Ag2MgInF7 (space group Imma) | r2SCAN | electrons per atom (filled shells, Ag 4d) 10 | band centre from the valence band top (filled shells, Ag 4d) -0.90 eV | electrons per atom (filled shells, In 5s) 0.4 | band centre from the valence band top (filled shells, In 5s) -6.67 eV | electrons per atom (filled shells, In 5p) 0.5 | band centre from the valence band top (filled shells, In 5p) -5.05 eV
NaSbO2F2 (space group P21/c) | r2SCAN | theoretical least direct gap with spin-orbit coupling 3.42 eV
C16H13NO2S (space group Cc) | r²SCAN+rVV10 | electron mass (at 14° from the normal to the ab plane) 1.5 m_e | electron mass (at 14° from a) 7.7 m_e | electron mass (along b) 37 m_e
ClH2O2Yb (space group P21/m) | r²SCAN+rVV10 | hole mass (at 9° from a) 1.0 m_e | hole mass (at 9° from the normal to the ab plane) 4.4 m_e | hole mass (along b) 4.9 m_e
Np2Tc3Ge4 (space group P21/c) | r2SCAN | mean Bader basin volume (Np) 20.1 Å³ | mean Bader basin volume (Tc) 17.4 Å³ | mean Bader basin volume (Ge) 17.2 Å³
NH4MgBr3 (space group P63) | r²SCAN+rVV10 | volume 17 Å³ per atom
Cs3LaPm2Te6 (space group C2/m) | r²SCAN+rVV10 shifted to the HSE06 gap | refractive index at long wavelengths 2.45 | electronic permittivity 6.01 | refractive index at 589 nm 2.76 | birefringence at long wavelengths 0.123 | birefringence at 589 nm 0.230 | onset of direct absorption at 1 per μm 2.64 eV
C7H3BrFNO3 (space group P21) | r²SCAN+rVV10 | electron density of states mass 9.2 m_e | effective density of conduction states at 300 K 7e+20 per cm³ | distance to the next conduction band 0.00 eV | hole mass 7.1 m_e | hole density of states mass 5.9 m_e | effective density of valence states at 300 K 3.6e+20 per cm³
CrIrNbTi (space group F-43m) | r2SCAN | electrons per atom (filled shells, Ir 5d) 7.8 | band centre from the Fermi level (filled shells, Ir 5d) -4.25 eV
BrKO3U (space group Cmcm) | r2SCAN | distance to the next valence band 0.23 eV
O12Pr5Ru2 (space group C2/m) | r2SCAN | mean Bader basin volume (Pr) 17.6 Å³ | mean Bader basin volume (Ru) 10.4 Å³ | mean Bader basin volume (O) 14.5 Å³
Ga2S5Sr2 (space group Pbca) | r2SCAN | energy above hull 7 meV/atom | cohesive energy 4.28 eV/atom | density 3.71 g/cm³